Simulation summary

Task: estimate the vdW-DF3-opt2 result for ZnAuZr2 (space group P4/mmm) (remark: doubtful: it includes the strain energy of another functional's geometry).
Answer: formation energy -0.40 eV/atom

Task: estimate the r²SCANh result for BaCaF4 (space group I41/amd).
Answer: volume 16.4 Å³/atom